Calculated properties

## yttrium iron silicide YFeSi in P4/nmm, #129
r2SCAN results
mass per unit volume: 5.20 g cm⁻³
E_hull (compound itself excluded from the hull): 53 meV per atom
N(EF): 0.34 per eV per atom

## tantalum germanide TaGe in P213, #198
isotropic Eliashberg theory in r2SCAN results
r2SCAN-based critical temperature within the isotropic Migdal–Eliashberg formalism: 0.0 K

## Ho2Hg3Pb3 intermetallic in Pmmm, #47
r2SCAN results
V/N: 25.5 Å³ per atom

## chalcopyrite copper indium ditelluride(102) surface
r2SCAN results
surface energy σ: 0.38 J/m^2

## iron boride Fe5B6 in Cmmm, #65
r2SCAN results
mass per unit volume: 6.60 g cm⁻³
E_hull (compound itself excluded from the hull): 54 meV per atom
energy of cohesion: 5.68 eV per atom
N(EF): 0.47 per eV per atom

## potassium hafnium oxide K2HfO3 in P63/mcm, #193
Boltzmann equation in the hybrid HSE06 results
proportion of lattice thermal conductivity due to interband phonon tunnelling at 300 K (Boltzmann transport, HSE06): 6.45 %
κph anisotropy ratio (max/min, 300 K, HSE06-BTE): 1.93
lowest directional lattice thermal conductivity at 300 K from the Boltzmann transport equation with HSE06: 3.27 W/m-K
mean relative phonon linewidth at 300 K (HSE06): 2.3 %
κl,avg (HSE06, T = 300 K): 5.29 W/m-K

## NdCo2In intermetallic in Pmma, #51
r2SCAN results
ΔEf: -0.24 eV per atom

## Ru5Rh4 intermetallic in I4/mmm, #139
r2SCAN+rVV10 results
ratio of the second-largest to the largest principal plasma energy: 0.86
solar-weighted absorptance of a planar surface: 18 %
visible light transmittance of a film 10 nm thick: 7 %
plasmonic figure of merit −ε′/ε″ at 1550 nm: 1.18
reflectivity at 1550 nm: 91 %
polarised reflectance contrast ΔR at 1550 nm: 1 points

## silver chromium fluoride Ag5Cr2F12 in C2/m, #12
r2SCAN results
net spin moment: 0.00 μ_B/atom

## Y2ZrO5 in Pnma
r2SCAN+rVV10 results
bulk modulus K: 192 GPa

## lutetium indium nitride Lu3InN2 in P63/mmc, #194
r2SCAN+rVV10 results
bulk modulus K: 125 GPa

## copper zinc vanadium oxide CuZn2V2O8 in P-1, #2
r2SCAN+U results
V/N: 12.2 Å³ per atom

## germanium(IV) selenide in Fdd2, #43
AMSET (on r2SCAN's bands) results
electron mobility in the photodiode: 9.8 cm²/Vs
hole drift mobility in the photodiode: 1.2 cm²/Vs

## Sr6BiAl(BO3)6 in R-3, #148
HSE06 results
calculated Eg^dir: 5.59 eV
calculated band gap in the presence of spin-orbit coupling: 4.48 eV

## strontium iridium oxide Sr5Ir6O18 in Im-3, #204
r2SCAN results
spectral width of the hyperbolic region: 0.00 eV
chroma: 13
L*: 48
a* (+ red, − green): -6
b*: -11
minimum plasma energy over polarizations: 0.84 eV

## orthorhombic tungsten monophosphide(011) surface
PBEsol results
surface energy σ: 1.90 J/m^2